- ZnO, S-vacancy pair (S_O–V_Zn), charge -1, spin 1/2, about Cs symmetry, nucleus: O with 3 Zn at 1.90 Å, 2.99 Å from the atom with the most spin: r2SCAN on HSE06 geometries (remark: this charge is never the stable one; in a test radical the isotropic part was over 25% off the all-electron value) isotropic ¹⁷O hyperfine coupling a -22.8 MHz, axial ¹⁷O hyperfine coupling b (A∥ = a + 2b) -17.8 MHz
- Ga DB (3 N back-bonds) with Si on the Ga site, SiO2 on polar Al0.25Ga0.75N, near-interface, interface 1: metal-face Al0.25Ga0.75N(0001)/SiO2, 0.5 Å into Al0.25Ga0.75N: hybrid DFT (HSE06) (remark: one site in one model) net spin moment (charge state -1) 1 μB, length of the Si atom's shortest bond, to N (charge state -1) 1.885 Å, intrinsic atomic orbital (IAO) charge of the Si atom (charge state -1) 0.73 e, largest Hirshfeld spin of one atom, on Ga (charge state -1) 0.53 μB